## Ga2SeS (space group R3m, No. 160)
PBE+D3(BJ) results
formation enthalpy: -0.6 eV atom⁻¹

## CaSrSn2O6 (space group Fm-3m, No. 225)
DFT-PBEsol results
mass density: 5.809 g/cm³
⟨dNN⟩: 2.187 Å
a: 8.079 Å
shortest Sn nearest-neighbor distance: 2.020 Å

## InGa4As5 (space group I-4m2, No. 119)
SevenNet-l3i5 (machine-learned potential) results
remark: without LO-TO splitting
highest Γ-point phonon frequency: 239 cm-1

## TiPtNi2Si4 (space group Pm, No. 6)
DFT (LDA) results
density of states within about 0.2 eV of the Fermi energy: 0.503 states/eV per atom

## Ge3S2Se4 (space group P3m1, No. 156)
PBE+D3(BJ) results
remark: doubtful
density of states within about 0.2 eV of the Fermi energy: 0.190 states/eV per atom

## PtS2, sheet, on the lattice of PtSe2
DFT-PBE results
E_vac − E_CBM: 4.9 eV

## KZnCrF6 (space group Imma, No. 74)
PBE+U results
formation enthalpy: -2.9 eV atom⁻¹

## LaScO3 (space group I4/mcm)
PW91 results
formation enthalpy: -3.7 eV atom⁻¹

## SrCa2F6 (space group P-3m1, No. 164), -1.2% biaxial strain parallel to (0001)
HSE06@PBE results
calculated energy band gap: 9.3 eV

## ZnSnO2 (space group P4mm, No. 99)
vdW-DF2 results
V/N: 18 Å^3/atom

## Cr3CuN (space group Pm-3m, No. 221)
PET-OMat-S (machine-learned potential) results
bulk elastic modulus: 193 GPa

## Sc4N3F3 (space group C2, No. 5), uniaxially strained by +2% along [100]
DFT-PBEsol results
maximum distance from N to its first-shell neighbors: 2.260 Å
mean transverse normal strain: -0.983 %

## CsCl-type CsI
GW (G0W0 from PBE) results
calculated Eg^dir: 5.668 eV
experiment: band gap = 6.4 eV (B2 (CsCl type), at zero pressure)

## BaFe2S3 (space group Cmcm, No. 63), uniaxially strained by +1.5% along [100]
DFT-PBE results
remark: doubtful
density of states within about 0.4 eV of the Fermi energy: 0.664 states/eV per atom
strain energy per atom: 0.853 meV/atom
uniaxial stress σ (positive in tension): 0.995 GPa

## MgLa2S4 (space group Fd-3m), at 3 GPa
HSE06@PBE results
calculated energy band gap: 2.5 eV

## Ga4N3P (space group P3m1, No. 156), in the Al4N3P lattice
DFT-PBEsol results
⟨dNN⟩: 1.958 Å
mean first-shell distance at the Ga site: 1.954 Å